First-principles data

crystal	space group	system	method	remark	result
Fe5PtPdNi3	P4mm	-	DFT-PBEsol	-	bulk modulus K 215 GPa
Ni2BiS	Pmma	two-dimensional structure, 2L	DFT (LDA)	-	calculated energy band gap 0.00 eV
Ag4Al3 (100)	Immm	t_film = 4.6 Å	DFT-HSE06	doubtful	density of states within about 0.2 eV of the Fermi energy 0.366 states/eV per atom
Ti5As2S	Pbam	(100) surface, 10.2 Å film	r2SCAN+rVV10	-	vacuum work function 3.81 eV
CaPdCd (100)	Pnma	t_film = 10.8 Å	DFT-r2SCAN	-	density of states within about 0.2 eV of the Fermi energy 0.456 states/eV per atom
V4Rh4Co	I4/mmm	-	r2SCAN+SOC	-	density of states within about 0.4 eV of the Fermi energy 1.001 states/eV per atom
YZrPSe	R3m	neutral Y vacancy, 28-atom cell, from the pure elements	DFT-HSE06	doubtful: it includes the strain energy of another functional's geometry	ΔEf 3.10 eV
Sr2GeO4	Fddd	Ga substituting for Ge, 1 in 4	DFT-PBEsol	-	net spin magnetisation per cell 1 μB; largest atomic spin magnetic moment 0.149 μB
Mg3Cd3Se4Te2	P3m1	substitutional antimony impurity at the tellurium site (next to 4 Cd), 1 out of 8	DFT-PBEsol	-	substitution energy 1.37 eV
Ti6Fe2Co3Ir	I4mm	-	PET-OMat-S (machine-learned potential)	-	Hill shear modulus 66.72 GPa; Hill Young's modulus EH 176.8 GPa; maximum zone-centre phonon frequency ω_max of the modelled cell 295.1 cm-1; enthalpy of mixing ΔH_mix from the P4/mmm end members Ti3FeIr2 and Ti3FeCo2 -8.026 meV atom⁻¹; Poisson's ratio (Voigt–Reuss–Hill average) 0.325; polycrystalline longitudinal elastic wave velocity vl 5.718 km/s
CdZn2S2Se	R3m	neutral vacant zinc site (next to 4 S), 24 atoms per supercell, pure elements as reference	DFT-r2SCAN	-	ΔEf 4.07 eV
BaSrCrO4	P21/m	(010) surface, 11.5 Å film	r2SCAN+rVV10	-	magnetization M 0.29 Bohr magnetons per atom
SrCaScAgTe4	P2/m	-	WC	doubtful: it includes the strain energy of another functional's geometry	formation enthalpy -1.15 eV atom⁻¹
MgRh6Si4	P-6m2	neutral vacant rhodium site (4-fold site), 33 atoms per supercell, pure elements as reference	optB86b-vdW	doubtful: it includes the strain energy of another functional's geometry	ΔEf 1.81 eV
ordered Hf0.5Ti1.5Al	P-3m1	substitutional zirconium impurity at the titanium site (14-fold site), 5.56% Zr substitution	optB88-vdW	-	density of states within about 0.4 eV of the Fermi energy 1.009 states/eV per atom
Ba2Pt3 (110)	Cmce	t_film = 4.9 Å	DFT-r2SCAN	-	E_surf 0.92 J m-2
CsO3	P21/c	(010) surface, 9.0 Å film	DFT-HSE06	doubtful: the cell's symmetry or starting geometry may have kept it from a lower structure	calculated energy band gap 0.00 eV
ordered Sn0.4Si0.1Ge0.5	Cm	substitutional indium impurity at the tin site (site 2 of 4), 1 out of 12	optB88-vdW	doubtful: it includes the strain energy of another functional's geometry	substitution energy 0.18 eV
ordered Ti2Mo0.5W0.5SeTe5	Cm	-	optPBE-vdW	doubtful: it includes the strain energy of another functional's geometry	formation enthalpy -0.46 eV atom⁻¹
CsCl-type CoSi	Pm-3m	Zn substituting for Co, 12.5% Zn	DFT-HSE06	-	density of states within about 0.4 eV of the Fermi energy 0.222 states/eV per atom; near-EF spin polarization 53.52 %; net spin magnetisation per cell 6.262 μB; largest atomic spin magnetic moment 1.234 μB
CsCaAt3	Cmcm	I substituting for At (4-fold site), 16.7% I	DFT-r2SCAN	-	lattice parameter a 4.782 Å; b-axis lattice constant 16.31 Å; unit cell dimension c 12.28 Å; average distance from the dopant site to its 2 nearest neighbors 3.140 Å; change in average atomic volume -0.993 %
MgIn2	C2/c	-	DFT-r2SCAN	-	lattice parameter a 6.448 Å; b-axis lattice constant 6.468 Å; unit cell dimension c 14.01 Å; density 5.899 g/cm3; average nearest-neighbor distance 3.142 Å; lattice angle β of the conventional cell 101.8 deg
Ca2MgTe2S	Immm	-	DFT-HSE06	-	calculated energy band gap 2.78 eV
Ta2CoNi5Al4	I4/mmm	-	DFT-PBEsol	-	formation enthalpy -0.51 eV atom⁻¹